Simulation summary

According to Boltzmann equation in PET-OMat, on a structure that the potential relaxed and DFT didn't, Sm2MgCuAs3 [P63mc] (temperature: 300) has an average phonon thermal conductivity at room temperature from Boltzmann transport with an ML potential of 4.59 W m⁻¹ K⁻¹, a lattice thermal conductivity along the most conductive direction at room temperature from the Boltzmann transport equation with a machine-learned potential of 5.63 W m⁻¹ K⁻¹, a phonon thermal conductivity κ_ph in the direction where it is lowest, from the Boltzmann equation with an ML potential at room temperature of 2.49 W m⁻¹ K⁻¹, a MLIP-based Boltzmann-transport lattice thermal conductivity anisotropy (highest/lowest direction) at room temperature of 2.26, a directionally averaged lattice thermal conductivity κ_L of the isotopically pure crystal at room temperature from the phonon BTE with an ML potential of 4.66 W m⁻¹ K⁻¹ and an average phonon linewidth-to-frequency ratio at room temperature from the Boltzmann transport equation with a machine-learned interatomic potential of 1.3 %.

According to Boltzmann equation in PET-MAD, on a structure that the potential relaxed and DFT didn't, TiSnO4 [Cmm2] (temperature: 300) has an average phonon thermal conductivity at room temperature from Boltzmann transport with an ML potential of 12.87 W m⁻¹ K⁻¹, a lattice thermal conductivity along the most conductive direction at room temperature from the Boltzmann transport equation with a machine-learned potential of 16.04 W m⁻¹ K⁻¹, a phonon thermal conductivity κ_ph in the direction where it is lowest, from the Boltzmann equation with an ML potential at room temperature of 9.17 W m⁻¹ K⁻¹, a MLIP-based Boltzmann-transport lattice thermal conductivity anisotropy (highest/lowest direction) at room temperature of 1.75, a directionally averaged lattice thermal conductivity κ_L of the isotopically pure crystal at room temperature from the phonon BTE with an ML potential of 13.03 W m⁻¹ K⁻¹ and an average phonon linewidth-to-frequency ratio at room temperature from the Boltzmann transport equation with a machine-learned interatomic potential of 3.2 %.

At the Boltzmann equation in PET-MAD, on a structure that the potential relaxed and DFT didn't level, BiPO4 [P3221] (temperature: 300) shows an average phonon thermal conductivity at room temperature from Boltzmann transport with an ML potential of 1.09 W m⁻¹ K⁻¹, a lattice thermal conductivity along the most conductive direction at room temperature from the Boltzmann transport equation with a machine-learned potential of 1.60 W m⁻¹ K⁻¹, a phonon thermal conductivity κ_ph in the direction where it is lowest, from the Boltzmann equation with an ML potential at room temperature of 0.83 W m⁻¹ K⁻¹, a MLIP-based Boltzmann-transport lattice thermal conductivity anisotropy (highest/lowest direction) at room temperature of 1.94, a directionally averaged lattice thermal conductivity κ_L of the isotopically pure crystal at room temperature from the phonon BTE with an ML potential of 1.09 W m⁻¹ K⁻¹ and an average phonon linewidth-to-frequency ratio at room temperature from the Boltzmann transport equation with a machine-learned interatomic potential of 6.1 %.

According to Boltzmann equation in PET-MAD, on a structure that the potential relaxed and DFT didn't, platinum dioxide [C2/m] (temperature: 300) has an average phonon thermal conductivity at room temperature from Boltzmann transport with an ML potential of 55.53 W m⁻¹ K⁻¹, a lattice thermal conductivity along the most conductive direction at room temperature from the Boltzmann transport equation with a machine-learned potential of 101.08 W m⁻¹ K⁻¹, a phonon thermal conductivity κ_ph in the direction where it is lowest, from the Boltzmann equation with an ML potential at room temperature of 24.01 W m⁻¹ K⁻¹, a MLIP-based Boltzmann-transport lattice thermal conductivity anisotropy (highest/lowest direction) at room temperature of 4.21, a directionally averaged lattice thermal conductivity κ_L of the isotopically pure crystal at room temperature from the phonon BTE with an ML potential of 56.27 W m⁻¹ K⁻¹ and an average phonon linewidth-to-frequency ratio at room temperature from the Boltzmann transport equation with a machine-learned interatomic potential of 0.5 %.